Simulation summary

* oxygen vacancy in amorphous indium–tin oxide (In:Sn atomic ratio 5:1), 18 sampled sites that can trap electrons, Fermi level at the conduction band minimum: HISS (remark: a learned potential made the glass; not checked against measurements) fraction of sites for which q = +2 is the stable charge state 94 %, fraction of sites for which q = 0 is the stable charge state 6 %